Computed values

According to DFT (r2SCAN), LaSi in contact with Si(110), with Ga segregation has a γ_int of 0.44 J/m^2.
According to r2SCAN with HSE06's opening, amorphous SiO2/predominantly crystalline HfO2 with an oxide layer of lanthanum at 3.6×10¹⁴ cations/cm² (remark: a learned potential made the glass; this method failed its lab check) has a calculated bandgap (slab calculation) of 5.023 eV.
According to r2SCAN with HSE06 band edges, an Os3V gate on SiO2 (remark: a learned potential made the glass; doubtful) has a hole barrier height of 4.844 eV.
At the DFT (r2SCAN) level, InSb with a Hf0.5La0.5O1.27N0.32 overlayer (remark: a learned potential made the glass; this method failed its lab check) shows a mass density of the insulator of 7.418 g/cm³ and an insulator's high-frequency relative permittivity ε_∞ of 4.586.